{"compound": "Zn₂SeTe", "space_group": "P3m1, No. 156", "system": "at 8 GPa", "method": "LDA", "calculated direct band gap [eV]": 0.548, "experiment": "ZnSe0.5Te0.5 (alloy, F-43m) at ambient pressure: band gap 2.3 eV"}